InGaZnO4 (R3m) with W on 6.25% of the Ga sites (7.7×10²⁰ cm⁻³), crystal with Ga and Zn in separate layers, periodic array of neutral dopants, at the undoped r2SCAN lattice, site symmetry 3m, no spin-orbit coupling; LAK on r²SCAN geometries (remark: not checked against measurements; another form is close in energy, and other methods may prefer it); mean energy of the lowest minority-spin W d level in the conduction band (above the valence band edge): 4.47 eV; bottom of the lowest minority-spin W d level in the conduction band (above the valence band edge): 4.43 eV; top of the lowest minority-spin W d level in the conduction band (above the valence band edge): 4.52 eV; filling of the lowest minority-spin W d level in the conduction band: 0.0 %; share on W of the lowest minority-spin W d level in the conduction band: 58 %